## IrLi3O4 (P-1, no. 2), neutral V(Li) defect (site 2 of 2), periodic cell with 32 atoms
DFT (PBEsol) results
remark: doubtful: the moment doesn't fit the electron count, so bands are partly filled on this k-mesh
total spin magnetic moment of the cell: 0.647 μ_B
largest single-site spin moment (m_max): 0.771 μ_B

## Ga4Ni3MnY2 (P-4m2, no. 115), neutral V(Ga) defect (site 2 of 3), periodic cell with 30 atoms
DFT (LDA) results
remark: doubtful
total spin magnetic moment of the cell: 9.79 μ_B

## MoW3S4Se2Te2 (P3m1, no. 156), Cl(S) defect (site 4 of 4), on 1 of 16 sublattice sites
r²SCAN0 results
remark: doubtful
total spin magnetic moment of the cell: 0.500 μ_B
largest single-site spin moment (m_max): 0.207 μ_B

## N2S3Cl2, Br substituting for S (site 3 of 3) in a sheet, 1 in 15
SCAN+rVV10 results
total spin magnetic moment of the cell: 1 μ_B
largest single-site spin moment (m_max): 0.305 μ_B

## TiZrHf2S8 (P3m1, no. 156), neutral V(S) defect (site 1 of 8), periodic cell with 36 atoms
r²SCAN+rVV10 results
remark: doubtful: the moment doesn't fit the electron count, so bands are partly filled on this k-mesh
total spin magnetic moment of the cell: 1.544 μ_B
largest single-site spin moment (m_max): 0.279 μ_B

## Mo2FeKO8 (P-3m1, no. 164), neutral K(i) defect, periodic cell with 36 atoms
PBEsol+U results
total spin magnetic moment of the cell: 14 μ_B
largest single-site spin moment (m_max): 4.248 μ_B

## Ga2CoIr (Fm-3m, no. 225), neutral Ir(Co) defect, periodic cell with 32 atoms
DFT (r2SCAN) results
remark: doubtful
total spin magnetic moment of the cell: 6.715 μ_B

## Co2BaF6 (P-31m, no. 162), Mn(Co) defect, on 1 of 6 sublattice sites
AM05 results
total spin magnetic moment of the cell: 20 μ_B
largest single-site spin moment (m_max): 4.594 μ_B